Crystal, System, Theory, Remark, Result
a-SiO2 slab with 4.1 surface OH per nm², "bis(1-dimethylamino-2-propoxo)nickel adsorbed on a full inhibitor layer of (dimethylamino)trimethylsilane (bound by SiMe3(NMe2) + H* → SiC3H9* + C2H7N; 2.8 per nm²), 1.45 nm² cell, gas at 10 Pa", transition-state theory on rev-vdW-DF2//r2SCAN+rVV10, not checked against measurements; crowded by its periodic images; one patch of a glass that a learned potential made; the slab has a lower form; with estimated vibrations, "log10 of the equilibrium site occupancy (fraction of sites) by the intact molecule at 250 °C, neglecting reactions -10.6"
bare Cu(111) slab, "bis(cyclopentadienyl)dimethylhafnium adsorbed on a full inhibitor layer of pyridine (bound by pyridine → C5H4N* + ½ H2; 4.7 per nm²), 1.48 nm² cell, gas at 10 Pa", transition-state theory on r2SCAN+rVV10, not checked against measurements; with estimated vibrations, "log10 of the equilibrium site occupancy (fraction of sites) by the intact molecule at 250 °C, neglecting reactions -8.8"
clean TiN(100) surface, "tricarbonyl(trimethylenemethane)ruthenium adsorbed on a full inhibitor layer of phenylphosphonic acid (bound by PhPO3H2 → PC6H6O3* + ½ H2; 4.5 per nm²), 1.78 nm² cell, gas at 10 Pa", transition-state theory on rev-vdW-DF2//r2SCAN+rVV10, not checked against measurements; its electronic state is in doubt; with estimated vibrations, "log10 of the equilibrium site occupancy (fraction of sites) by the intact molecule at 250 °C, neglecting reactions -11.2"
bare Ru(0001), "tetrakis(dimethylamido)hafnium adsorbed on a full inhibitor layer of pentanenitrile (bound by BuCN → C5H8N* + ½ H2; 2.5 per nm²), less one molecule per cell,, 1.57 nm² cell, gas at 10 Pa", transition-state theory on rev-vdW-DF2//r2SCAN+rVV10, not checked against measurements; with estimated vibrations, "log10 of the equilibrium site occupancy (fraction of sites) by the intact molecule at 250 °C, neglecting reactions -3.3"
amorphous Si3N4 with 4.3 NH2 and 4.3 NH per nm², "MoO2Cl2 adsorbed on a full inhibitor layer of octylphosphonic acid (bound by OctPO3H2 + NH2* → PC8H18O3* + NH3; 4.3 per nm²), 1.16 nm² cell, gas at 10 Pa", transition-state theory on optB88-vdW//r2SCAN+rVV10, not checked against measurements; one patch of a glass that a learned potential made; the slab has a lower form; with estimated vibrations, "log10 of the equilibrium site occupancy (fraction of sites) by the intact molecule at 400 °C, neglecting reactions -9.8"
a-HfO2 slab with 6.7 surface OH per nm², "(cyclopentadienyl)trimethoxohafnium adsorbed on a full inhibitor layer of butanethiol (bound by BuSH + OH* → C4H9S* + H2O; 3.3 per nm²), 1.19 nm² cell, gas at 10 Pa", transition-state theory on optB88-vdW//r2SCAN+rVV10, not checked against measurements; one patch of a glass that a learned potential made; with estimated vibrations, "log10 of the equilibrium site occupancy (fraction of sites) by the intact molecule at 250 °C, neglecting reactions -6.1"
"Al2O3 (amorphous, bare surface)", "tricarbonyl(2,3-dimethylbutadiene)ruthenium adsorbed, 1.11 nm² cell, gas at 10 Pa", transition-state theory on r2SCAN+rVV10, one patch of a glass that a learned potential made, "log10 of the equilibrium site occupancy (fraction of sites) by the intact molecule at 250 °C, neglecting reactions -4.3"
"Mo(110), with half a layer of O in threefold hollows (2×1)", "tetrakis(dimethylamido)hafnium adsorbed on a full inhibitor layer of aniline (bound by aniline → C6H6N* + ½ H2; 3.9 per nm²), 1.82 nm² cell, gas at 10 Pa", transition-state theory on rev-vdW-DF2//r2SCAN+rVV10, not checked against measurements; with estimated vibrations, "log10 of the equilibrium site occupancy (fraction of sites) by the intact molecule at 250 °C, neglecting reactions -9.7"
bare W(110), "tetrakis(dimethylamido)hafnium adsorbed on a full inhibitor layer of (dimethylamino)dimethyl(3,3,3-trifluoropropyl)silane (bound by SiMe2(C2H4CF3)(NMe2) → SiC6H13NF3* + CH3*; 1.3 per nm²), less one molecule per cell,, 1.48 nm² cell, gas at 10 Pa", transition-state theory on optB88-vdW//r2SCAN+rVV10, not checked against measurements; with estimated vibrations, "log10 of the equilibrium site occupancy (fraction of sites) by the intact molecule at 250 °C, neglecting reactions 0.0"
"amorphous WO3 with 4.1 OH per nm² (a model of tungsten's native oxide), carrying the product of O-H* + Ru(acac)2(CO)2 → O-Ru(acac)(CO)2* + Hacac", "H2 adsorbed, 1.46 nm² cell, gas at 10 Pa", transition-state theory on ωB97M-V//r2SCAN+rVV10, not checked against measurements; one patch of a glass that a learned potential made; the precursor's own reaction is doubtful, "log10 of the equilibrium site occupancy (fraction of sites) by the intact molecule at 250 °C, neglecting reactions -8.2"